crystal & symmetry & functional & 11 component of the elastic stiffness tensor in Voigt notation [GPa] & 12 component of the elastic stiffness tensor in Voigt notation [GPa] & 13 component of the elastic stiffness tensor in Voigt notation [GPa] & 22 component of the elastic stiffness tensor in Voigt notation [GPa] & 23 component of the elastic stiffness tensor in Voigt notation [GPa] & 33 component of the elastic stiffness tensor in Voigt notation [GPa] \\
\hline
AuAlTe2 & Cc & r2SCAN+rVV10 & 83.5 & 14.3 & 15.9 & 17.2 & 11.4 & 30.4 \\